Computed values

Crystal & Symmetry & Method & Result & measured \\
\hline
CrAl3 & No. 59 & r2SCAN meta-GGA & computed band gap 0.00 eV & - \\
YCu6Ga4 & No. 187 & r2SCAN meta-GGA & reflectance (λ = 450 nm) 53 %; reflectance (λ = 550 nm) 62 %; reflectance (λ = 633 nm) 65 %; reflectance (λ = 650 nm) 65 % & - \\
CaMg2As2 & P-3m1 & r2SCAN meta-GGA & elastic shear modulus 40.6 GPa; elastic modulus (E) 97.7 GPa; Poisson ratio (ν) 0.20; D_calc 3.40 g/cc; bulk modulus under hydrostatic loading 54.6 GPa; elastic anisotropy (universal index) 0.04 & density 3.4 g/cm³ (Al2CaSi2 type, X-ray density) \\
BaScAu2Sb2 & No. 164 & r2SCAN+rVV10 & ρλ along the worst axis 148 ×10⁻¹⁶ Ω m² & - \\
Sc2Mn4Si5 & No. 72 & r2SCAN meta-GGA & enthalpy of formation -0.55 eV/atom & - \\
Tl2Ca2US6 & No. 12 & HSE06 hybrid DFT & computed direct band gap 2.27 eV; computed band gap including spin-orbit coupling 2.01 eV; computed smallest same-k valence-to-conduction gap with SOC 2.03 eV & - \\
RhS2O6F2 & No. 2 & r2SCAN+rVV10 & elastic shear modulus 15.1 GPa; elastic modulus (E) 37.7 GPa; Poisson ratio (ν) 0.24; D_calc 3.43 g/cc; bulk modulus under hydrostatic loading 22.9 GPa; elastic anisotropy (universal index) 2.2 & - \\
FePd5Ag2 & No. 139 & r2SCAN meta-GGA & ρλ along the worst axis 50.4 ×10⁻¹⁶ Ω m² & - \\
Nb2Cr4Ga3C3 & C2/c & r2SCAN meta-GGA & nearest-neighbour Cr–C distance 1.99 Å; nearest-neighbour Nb–C distance 2.17 Å; nearest-neighbour Cr–Ga distance 2.64 Å & - \\
Mg6Bi2PN & No. 225 & r2SCAN meta-GGA & VB1–VB2 splitting 0.00 eV & - \\
NiSnF6 & No. 148 & HSE06 hybrid DFT & computed band gap 5.41 eV & - \\
C14H11ClF3N & P-1 & r2SCAN+rVV10 & enthalpy of formation -0.30 eV/atom & - \\
HoNiGa & No. 62 & r2SCAN meta-GGA & N(EF) 0.56 per eV per atom & - \\
BaNi5Ge3 & No. 63 & r2SCAN meta-GGA & width of the hyperbolic region 0.00 eV; average interband contribution to Im(ε) in the 800–2500 nm range 41 & - \\
Cu5AlP & No. 123 & r2SCAN meta-GGA & N_3d(EF) of Cu in states/(eV·Cu atom) 0.12; N_3p(EF) of Al in states/(eV·Al atom) 0.44; N_3p(EF) of P in states/(eV·P atom) 0.46 & - \\
PdCuAu6 & P4/mmm & r2SCAN meta-GGA & elastic shear modulus 26.2 GPa; elastic modulus (E) 74.6 GPa; Poisson ratio (ν) 0.42; D_calc 17 g/cc; bulk modulus under hydrostatic loading 158 GPa; elastic anisotropy (universal index) 0.97 & - \\